Simulation summary

PBEsol predicts that ZrSi4C5 (P3m1) (remark: doubtful) has a mean high-frequency relative permittivity of 10.67 and an isotropically averaged refractive index n(λ → ∞) of 3.267.
EV93 predicts that Y$_2$S$_2$Se (#71) has a mean high-frequency relative permittivity of 5.757 and an isotropically averaged refractive index n(λ → ∞) of 2.399.
LDA gives MgCdSSe (#26) a mean high-frequency relative permittivity of 5.540 and an isotropically averaged refractive index n(λ → ∞) of 2.354.
r2SCAN+D3(BJ) gives As$_2$O$_3$ (#159) a mean high-frequency relative permittivity of 4.016, an isotropically averaged refractive index n(λ → ∞) of 2.004 and a signed birefringence (n$_ε$ − n$_ω$) of 0.276. As measured, As2O3 (arsenolite, Fd-3m) has a refractive index of 1.748 (single crystal, at 671 nm). As measured, As2O3 (claudetite, P21/c) has a size of the birefringence of 0.14 (greatest minus least index).
PBEsol gives KLiCdO2 (P3m1) (remark: doubtful) a mean high-frequency relative permittivity of 4.128 and an isotropically averaged refractive index n(λ → ∞) of 2.032.
PBEsol gives LuTiNO2 (I212121) a mean high-frequency relative permittivity of 8.042 and an isotropically averaged refractive index n(λ → ∞) of 2.836.
PBEsol predicts that YMoN$_3$ (#11) (remark: doubtful) has a mean high-frequency relative permittivity of 8.211 and an isotropically averaged refractive index n(λ → ∞) of 2.865.
r2SCAN gives ZrSnO$_4$ (#15) a mean high-frequency relative permittivity of 4.701 and an isotropically averaged refractive index n(λ → ∞) of 2.168.
PBEsol predicts that KSnSe$_2$S (#2) (remark: doubtful) has a mean high-frequency relative permittivity of 6.561 and an isotropically averaged refractive index n(λ → ∞) of 2.561.
r2SCAN+D3(BJ) gives Al$_4$Te$_4$BrClI$_2$ (#1) a mean high-frequency relative permittivity of 4.343 and an isotropically averaged refractive index n(λ → ∞) of 2.084.
r2SCAN gives GaAlSe$_3$ (#9) (at the lattice parameters of GaAlS$_3$) a mean high-frequency relative permittivity of 6.705 and an isotropically averaged refractive index n(λ → ∞) of 2.589.
PBEsol predicts that NaRhSSe (#160) (remark: doubtful) has a mean high-frequency relative permittivity of 13.63 and an isotropically averaged refractive index n(λ → ∞) of 3.692.
AK13 gives BiGaO3 (Cm) a mean high-frequency relative permittivity of 4.614 and an isotropically averaged refractive index n(λ → ∞) of 2.148.
AK13 gives BeCd$_2$Hg$_2$Se$_5$ (#119) (remark: doubtful) a mean high-frequency relative permittivity of 7.016 and an isotropically averaged refractive index n(λ → ∞) of 2.649.
PBEsol gives CdAlInS$_4$ (#82) a mean high-frequency relative permittivity of 5.946 and an isotropically averaged refractive index n(λ → ∞) of 2.438.
PBEsol predicts that Mg2TeO5 (Cmcm) has a mean high-frequency relative permittivity of 3.445 and an isotropically averaged refractive index n(λ → ∞) of 1.856.